First-principles data

Crystal & Symmetry & System & Method & Remark & Result \\
\hline
SnTeZr & P4/nmm, no. 129 & W at infinite dilution & r2SCAN & it replaces Sn; with a chemical potential of -0.2 eV for the replaced atom & solution energy E$_{sol}$ (elemental solute reference) 2.44 eV \\
As$_7$BiGa$_8$(100) surface & F-43m, no. 216 & half a layer of Ga termination above 4 As, 4 Ga and BiAs$_3$, from the bulk band edges & HSE06 & - & E$_{vac}$ − E$_{VBM}$ 4.71 eV \\
CoInIrZr & F-43m, no. 216 & - & r2SCAN & - & N(E$_F$) with SOC 0.30 per eV per atom \\
Ca4BiO(PO4)3 & P21/m & Bi and Ca on each other's sites, charge: 0 & r2SCAN & - & formation energy of a pair of neighbouring anti-site defects 0.00 eV \\
Ga$_4$NiY(010) surface & Cmcm, no. 63 & half a layer of Ga termination above Ga & r2SCAN & - & isotropic surface stress f (tensile positive) 1.1 N/m \\
PPrS$_4$(213) surface & I4$_1$/acd, no. 142 & S (out of PS) termination above 2 S (out of Pr$_2$S$_2$), S (out of 3 S), 2 S (out of 3 S), 2 Pr (out of Pr$_2$S$_2$), P (out of PS) and P$_3$S$_3$ & r2SCAN & - & displacement of surface sulfur atoms away from the middle of the slab -0.43 Å \\
Bi$_2$CaO$_4$(001) surface & C2/m, no. 12 & O termination above Bi, from the bulk band edges & r2SCAN & - & E$_{vac}$ − E$_{VBM}$ 5.85 eV \\
half-Heusler HfRhSb(111) surface & F-43m, no. 216 & Hf termination above Rh & r2SCAN & - & electron work function 3.66 eV \\